crystal & symmetry & method & remark & electron effective mass m* [m_0] \\
\hline
HgZn2S3 & Cmc21, no. 36 & rev-vdW-DF2 & - & 0.11 \\
SnRbCl2I & P-1, no. 2 & DFT-r2SCAN & doubtful & 0.29 \\
ZnMgGeO4 & Cm, no. 8 & WC & - & 0.28 \\
AuBS2 & P21, no. 4 & TASK & - & 0.59 \\